DFT results

According to r²SCAN+D3(BJ), Bi2InTe4 [R3m, no. 160] (R3m site ordering, fraction of unlike pairs = 10%) has a relative energy vs. the R-3m ordering with 40% heteroatomic pairs of 17.40 meV per atom. According to LDA, SiSb2Te4 [R-3m, no. 166] (R-3m site ordering, fraction of unlike pairs = 20%) (remark: doubtful: it includes the strain energy of another functional's geometry) has a relative energy vs. the R-3m ordering with 40% heteroatomic pairs of 9.431 meV per atom. At the SevenNet-0 (machine-learned potential) level, Pb4S2SeTe [R3m, no. 160] (R3m site ordering, fraction of unlike pairs = 20%) shows a relative energy vs. the R-3m ordering with 40% heteroatomic pairs of 1.022 meV per atom. According to MS0, SrBi2S4 [R3m] (R3m order with 20% unlike pairs) (remark: doubtful: it includes the strain energy of another functional's geometry) has a relative energy vs. the R-3m ordering with 40% heteroatomic pairs of 205.5 meV per atom.